Task: estimate the r2SCAN result for Mg4NaSn2(110) surface [P4_2/mnm, #136].
Answer: surface energy γ 0.59 J/m²

Q: What does r2SCAN give for Nb4GeC2 [Cmcm]?
A: The mass per unit volume is 7.98 g/cm^3, the energy relative to the most stable decomposition products is 52 meV per atom, the atomization energy per atom is 7.01 eV atom⁻¹ and the D(E_F) is 0.37 per eV per atom.

Q: What does r2SCAN+rVV10 give for CdGa4SSb4 [R3m, #160]?
A: The lattice contribution to the thermal conductivity along a at 300 K (Boltzmann transport, r2SCAN functional) is 14.31 W/m·K, the BTE-calculated b-direction phonon thermal conductivity κ_ph at 300 K in r2SCAN is 14.31 W/m·K, the lattice contribution to the c-axis thermal conductivity at 300 K from Boltzmann transport theory at the r2SCAN level is 9.49 W/m·K, the thermal-conductivity-weighted median phonon mean free path at 300 K from r2SCAN BTE calculations is 153.9 nm, the κ_L (avg., isotopically pure, 300 K, r2SCAN-BTE) is 12.92 W/m·K and the r2SCAN BTE 4ph share of heat-carrying phonon scattering at T = 300 K is 17.1 %.

Q: What does r2SCAN give for SmAuSn [P63mc]?
A: The visible light transmittance of a film 10 nm thick is 14 %, the plasmonic quality factor −ε_1/ε_2 at 633 nm is 0.00, the reflectance at 633 nm is 57 % and the absolute reflectance anisotropy between polarizations at 633 nm is 1 points.

Task: estimate the r2SCAN+rVV10 result for Ge2Sr(02-21) surface [P-3m1, #164].
Answer: surface energy γ 0.84 J/m²

Q: What does r2SCAN give for AlSiSr [P-6m2, #187]?
A: The compression modulus is 56 GPa.

Task: estimate the r2SCAN result for Fe2S4Sn [Pnma, #62].
Answer: compression modulus 66 GPa

Task: estimate the a thermal average over PBEsol's bands (fitted to HSE06's) result for BeMgP4Si2 [I-4, #82].
Answer: electron conductivity effective mass 0.38 m0

Task: estimate the HSE06 result for TlGe3SbTe5 [R3m].
Answer: calculated electronic band gap 0.57 eV

Q: What does TASK give for Mg2SnSiN4 [I-42m]?
A: The calculated electronic band gap is 2.43 eV.

Task: estimate the r2SCAN result for B4Os3Sc [Cmcm, #63].
Answer: compression modulus 307 GPa

Q: What does r2SCAN give for CuIn2LiTe4(110) surface [I-4, #82]?
A: The surface energy γ is 0.34 J/m².

Task: estimate the r2SCAN result for InNbS2 [P-6m2, #187].
Answer: ΔH_f -1.01 eV atom⁻¹

Q: What does r2SCAN give for BaSn3(10-10) surface [P6_3/mmc, #194]?
A: The surface energy γ is 0.41 J/m².

Q: What does HSE06 give for Cd2(SO4)(OH)2 [C2/c]?
A: The volume per atom is 12.0 A^3/atom.

Q: What does r2SCAN give for HfIrZn(010) surface [Cmcm, #63]?
A: The surface energy γ is 1.81 J/m².